Simulation summary

gas-phase reaction MoOCl4 + Si(OH)2(OSiH3)2 → Mo(OSi(OH)(OSiH3)2)(OH)Cl4, second reactant: a molecular model of a geminal silanol; surface modeled: silica by r2SCAN-D4//ωB97X-D3(BJ) (remark: not checked against measurements) -> enthalpy change from reactants to products at 298 K 15.2 kJ/mol
amorphous oxide of In and Ga in the atomic ratio 2:1, O atom (bonded to 3 In and 1 Ga; 3.12 Å from the defect) at an O vacancy holding one H (charge +1; as H on metal; the missing O was bonded to 2 In and 1 Ga; nearest metals Ga at 1.9 Å, In at 2.0 Å, In at 2.1 Å, Ga at 3.4 Å and In at 3.6 Å) by r²SCAN (remark: such values missed their lab check; a learned potential made the glass) -> ¹⁷O quadrupolar coupling constant C_Q -1.19 MHz, electric-field-gradient (EFG) asymmetry η 0.47
palladium silicide (P-62m), one F atom captured by the Pd monovacancy, the lowest of the inequivalent Pd sites, F next to 1 Si by r²SCAN -> shortest F-Si interatomic distance 1.69 Å, distance from F to the nearest ideal Pd lattice site (vacant) 1.10 Å
gas-phase reaction MoOCl4 + SiCl(OSiH3)3 → Mo(OSi(OSiH3)3)Cl5, second reactant: a molecular model of a chloride; surface modeled: silica by PW6B95-D3(BJ)//ωB97X-D3(BJ) (remark: not checked against measurements) -> enthalpy change from reactants to products at 298 K 6.2 kJ/mol
dehydrated a-SiO2 (strained, exposed Si sites, 1.4 free OH nm⁻²), surface Si atom (bonded to 3 O, and to Br of the adsorbate; 1.5 Å below the adsorbate-free surface's top heavy atom) beside reacted HfBr4 (split into Br3Hf (on O and Si) and Br (on Si)), coverage 0.69 per nm² by r2SCAN on r2SCAN+rVV10 geometries (remark: one small patch, and a learned potential made the glass; the surface is metastable, as it has a lower form; other products may be lower) -> Q_Bader of Si (ground state) 3.13 e, Bader charge of Si with the core hole (hole charge included) 2.96 e
the gas-phase dissociation PbOF → PbF + O by B2GP-PLYP-D3(BJ)//ωB97X-D3(BJ) (remark: not checked against measurements) -> 0 K bond dissociation energy 2.64 eV
an isolated pair of neutral Sr and Ag atoms, lowest electronic state found, head-on collision, by centre-of-mass energy by scalar-relativistic r2SCAN (remark: not checked against measurements) -> classical turning point at 1 eV 2.115 Å, classical turning point at 3 eV 1.957 Å, classical turning point at 10 eV 1.703 Å, classical turning point at 30 eV 1.441 Å, classical turning point at 100 eV 1.155 Å, classical turning point at 300 eV 0.917 Å
amorphous HfO2 with 6.7 OH per 100 Å² of surface, reaction O-H* + HfCp2Me2 → O-Hf(C5H5)2Me* + CH4 (HfCp2Me2 = bis(cyclopentadienyl)dimethylhafnium) at a full inhibitor layer of acetylacetone (enol) (bound by Hacac + OH* → C5H7O2* + H2O; 3.3 per nm²), 1.19 nm² cell, gas at 10 Pa by transition-state theory on ωB97M-V//r2SCAN+rVV10 (remark: not checked against measurements; a spectator ligand has slipped on or left its metal; a surface atom is drawn up, over an unknown barrier; an unconfirmed saddle; one patch of a glass that a learned potential made; with estimated vibrations) -> log10 of the site-normalised net rate (s⁻¹) at 150 °C, parallel reactions not considered -25.4, log10 of the site-normalised net rate (s⁻¹) at 250 °C, parallel reactions not considered -21.0, log10 of the site-normalised net rate (s⁻¹) at 350 °C, parallel reactions not considered -18.1